Simulation summary

1. Hg7In32TcSe24(111) surface (P1): r2SCAN+rVV10 (remark: perhaps lowered by a distortion) surface energy γ 0.47 J/m2
2. AgAlTe2(101) surface (I-42d): r²SCAN surface energy γ 0.33 J/m2
3. CaGa2B2O7(110) surface (Cmcm): r²SCAN surface energy γ 0.98 J/m2
4. NbIr(102) surface (Pmma): r²SCAN surface energy γ 2.57 J/m2